- In1 Se1, two-dimensional structure: DFT-LDA CBM effective mass 0.17 m_0
- ordered Al$_2$S$_{1.5}$Se$_{1.5}$ [P2/m], -1.5% uniaxial strain along [100]: PBEsol+D3(BJ) CBM effective mass 0.30 m_0
- Hf3 O8 Sn1 [Pm-3m]: r²SCAN CBM effective mass 0.32 m_0
- O3 Si1 Zn1 [Ibam], +1.5% uniaxial strain along [100], other dimensions held: GGA-PBEsol CBM effective mass 0.46 m_0